First-principles data

With PBEsol, we obtain for polar orthorhombic HfO$_{2}$ with Ti substituting for 6.25% of the cations ((111) film, +2% biaxial strain, one Hf$_{30}$Ti$_{2}$O$_{64}$ SQS) (remark: not checked against measurements) an a-axis lattice parameter of 5.280 Å, a lattice constant b of 5.036 Å and a c lattice parameter of 5.055 Å.
Calculations on polar orthorhombic (Pca21) ZrO2 with La on 6.25% of the cation sites and W on 3.12% of the cation sites (stress-free, one quasi-random Zr29La2WO64 cell) with HSE06 (remark: not checked against measurements) yield an a-axis lattice parameter of 5.331 Å, a lattice constant b of 5.101 Å and a c lattice parameter of 5.124 Å.